First-principles data

PdAuIn$_{2}$ (P4/mmm), at 15 GPa
functional: r2SCAN
a-axis length: 3.224 Å
c: 6.485 Å
ρ: 13.13 g/cm^3
⟨d$_{NN}$⟩: 2.777 Å
minimum first-shell coordination distance d$_{min}$ of Pd: 2.756 Å
longest Pd–neighbour distance in the first coordination sphere: 2.756 Å

Sn$_{3}$S$_{4}$Se$_{2}$ (C2/m), -3% uniaxial strain along [010]
functional: HSE06+D3(BJ)
calculated band gap: 1.26 eV

MgPtIn (F$\bar{4}$3m)
functional: HSE06
bulk modulus B$_{0}$: 89 GPa

GeSi$_{5}$C$_{5}$Sn (P3m1), +1.6% biaxial strain in the (0001) plane, other dimensions held
functional: PBEsol
calculated band gap: 0.00 eV